DFT results

crystal & space group & functional & result \\
\hline
DyAuIn & P-62m, hexagonal & r2SCAN meta-GGA & plasma energy 3.4 eV; root mean square Fermi speed 0.56 ×10⁶ m/s; states of both spins at Fermi level 0.32 per eV per atom; electron phonon coupling lambda 0.30; transport electron phonon coupling 0.41; phonon energy below which half of the transport coupling lies 7.5 meV \\
Nb$_{15}$Ru & Pm-3m, cubic & r2SCAN meta-GGA & plasma energy 7.1 eV; root mean square Fermi speed 0.53 ×10⁶ m/s; states of both spins at Fermi level 1.18 per eV per atom; electron phonon coupling lambda 1.03; transport electron phonon coupling 1.01; phonon energy below which half of the transport coupling lies 18 meV \\
Ga$_2$Ti$_7$O$_6$ & C2/m, monoclinic & r2SCAN meta-GGA & plasma energy 1.9 eV; root mean square Fermi speed 0.23 ×10⁶ m/s; states of both spins at Fermi level 0.32 per eV per atom; electron phonon coupling lambda 0.38; transport electron phonon coupling 0.40; phonon energy below which half of the transport coupling lies 28 meV \\
LaNiP & P6$_3$/mmc, hexagonal & r2SCAN meta-GGA & plasma energy 2.4 eV; root mean square Fermi speed 0.29 ×10⁶ m/s; coupling weighted logarithmic mean phonon energy 16 meV; coupling weighted root mean square phonon energy 20 meV; lambda times mean square phonon energy 140 meV²; phonon energy below which half of lambda lies 15 meV \\
FeB-type HfSi & Pnma & PBEsol with spin–orbit coupling & plasma energy (a) 2.4 eV; plasma energy (b) 2.5 eV; plasma energy (c) 2.3 eV \\
Rh2GeAs & Pmc21 & r2SCAN meta-GGA & plasma energy (a) 4.7 eV; plasma energy (b) 3.1 eV; plasma energy (c) 2.7 eV \\
Nb5Ni4P4 & I4/m & r2SCAN meta-GGA & plasma energy 2.4 eV; root mean square Fermi speed 0.27 ×10⁶ m/s; coupling weighted logarithmic mean phonon energy 24 meV; coupling weighted root mean square phonon energy 28 meV; lambda times mean square phonon energy 220 meV²; phonon energy below which half of lambda lies 22 meV \\
Pd₂SmGe₂ & I4/mmm & r2SCAN meta-GGA & plasma energy 5.5 eV; root mean square Fermi speed 0.70 ×10⁶ m/s; states of both spins at Fermi level 0.44 per eV per atom; electron phonon coupling lambda 0.51; transport electron phonon coupling 0.53; phonon energy below which half of the transport coupling lies 10 meV \\
β-LiSn & I4$_1$/amd, tetragonal & PBEsol with spin–orbit coupling & plasma energy (a) 4.7 eV; plasma energy (c) 4.6 eV \\
La$_4$As$_3$ & I-43d, cubic & r2SCAN meta-GGA & plasma energy 2.2 eV; root mean square Fermi speed 0.22 ×10⁶ m/s; states of both spins at Fermi level 1.12 per eV per atom; electron phonon coupling lambda 0.89; transport electron phonon coupling 0.91; phonon energy below which half of the transport coupling lies 9.7 meV \\
YAgSb$_2$ & P4/nmm, tetragonal & r2SCAN meta-GGA & plasma energy 4.6 eV; root mean square Fermi speed 0.81 ×10⁶ m/s; states of both spins at Fermi level 0.31 per eV per atom; electron phonon coupling lambda 0.34; transport electron phonon coupling 0.47; phonon energy below which half of the transport coupling lies 14 meV \\
Sc3MgCu2 & P4/mmm & r2SCAN meta-GGA & plasma energy 4.2 eV; root mean square Fermi speed 0.46 ×10⁶ m/s; coupling weighted logarithmic mean phonon energy 8.9 meV; coupling weighted root mean square phonon energy 14 meV; lambda times mean square phonon energy 110 meV²; phonon energy below which half of lambda lies 7.4 meV \\
ScNi$_6$P$_4$ & P-6m2, hexagonal & r2SCAN meta-GGA & plasma energy 3.3 eV; root mean square Fermi speed 0.37 ×10⁶ m/s; coupling weighted logarithmic mean phonon energy 19 meV; coupling weighted root mean square phonon energy 24 meV; lambda times mean square phonon energy 190 meV²; phonon energy below which half of lambda lies 19 meV \\
NaAg$_2$ & Fd-3m, cubic & r2SCAN meta-GGA & plasma energy 6.1 eV; root mean square Fermi speed 1.04 ×10⁶ m/s; coupling weighted logarithmic mean phonon energy 9.4 meV; coupling weighted root mean square phonon energy 12 meV; lambda times mean square phonon energy 28 meV²; phonon energy below which half of lambda lies 9.3 meV \\
Y$_2$HfN$_3$ & P-3m1, trigonal & PBEsol with spin–orbit coupling & plasma energy (a) 5.5 eV; plasma energy (c) 4.8 eV \\
SrAuAl & P2$_1$3, cubic & PBEsol with spin–orbit coupling & plasma energy 2.2 eV; root mean square Fermi speed 0.44 ×10⁶ m/s; states of both spins at Fermi level 0.26 per eV per atom; electron phonon coupling lambda 0.21; transport electron phonon coupling 0.21; phonon energy below which half of the transport coupling lies 9.4 meV \\